Simulation summary

crystal; space group; functional; total magnetic moment per atom [μ_B/atom]
GdLuSeS; R3m; DFT (r2SCAN); 0.00